{"formula": "AlCo", "sg": "Pm3̄m, No. 221", "case": "freestanding 2.99 nm thick membrane with (110) surface orientation, made, 15 atomic layers, 300 K, current along [001]", "xc": "RPBE on rescaled PBEsol geometries", "remark": "not checked against measurements", "ballistic conductance per width [G₀/nm]": 19.7, "ballistic conductance per cross-sectional area [×10¹⁵ S/m²]": 0.500, "ratio to the bulk's ballistic conductance per area": 1.07, "ratio to the bulk's conductivity (at the same constant relaxation time)": 0.862}
{"formula": "TiSi", "sg": "Pnma", "case": "free-standing 1.09 nm thick (010) film, 6 atomic layers, 300 K, current along [100]", "xc": "PBEsol on rescaled r2SCAN geometries", "remark": "not checked against measurements", "ballistic conductance per width [G₀/nm]": 3.48, "ballistic conductance per cross-sectional area [×10¹⁵ S/m²]": 0.249, "ratio to the bulk's ballistic conductance per area": 0.980, "ratio to the bulk's conductivity (at the same constant relaxation time)": 0.456}
{"formula": "Rh", "sg": "Fm-3m", "case": "free-standing 1.21 nm thick (110) film, 9 atomic layers, with 9.8 Cl atoms/nm² adsorbed in an ordered layer on the top face, 300 K, current along [1-10]", "xc": "r²SCAN", "remark": "not checked against measurements; magnetic here, unlike the bulk, perhaps spuriously; functionals differ widely on its moments; the adsorbed atoms are so close that they probably repel and overlap", "ballistic conductance per width (Fermi level shifted by -0.2 eV) [G₀/nm]": 24.7, "ballistic conductance per width (Fermi level shifted by -0.1 eV) [G₀/nm]": 24.1, "ballistic conductance per width (Fermi level shifted by +0.1 eV) [G₀/nm]": 24.7, "ballistic conductance per width (Fermi level shifted by +0.2 eV) [G₀/nm]": 25.3}
{"formula": "Ta", "sg": "Im3̄m, No. 229", "case": "freestanding 0.7 nm thick membrane with (110) surface orientation, made, 3 atomic layers, 300 K, current along [1-1-1]", "xc": "PBEsol on rescaled r2SCAN geometries", "remark": "not checked against measurements", "ballistic conductance per width (Fermi level shifted by -0.2 eV) [G₀/nm]": 13.5, "ballistic conductance per width (Fermi level shifted by -0.1 eV) [G₀/nm]": 12.9, "ballistic conductance per width (Fermi level shifted by +0.1 eV) [G₀/nm]": 13.6, "ballistic conductance per width (Fermi level shifted by +0.2 eV) [G₀/nm]": 13.7}